Calculated properties

Within r2SCAN+rVV10, bismuthyl iodate (Pca21, orthorhombic) is found to have a hole density-of-states effective mass of 6.7 mₑ, a valence-band effective DOS at 300 K of 4.3e+20 cm⁻³ and a splitting of the top two valence bands of 0.00 eV.
Within r2SCAN meta-GGA, Sn2CoLa5 (Pbam, orthorhombic) is found to have an abs(m_spin) on Co (SOC) of 0.58 μ_B.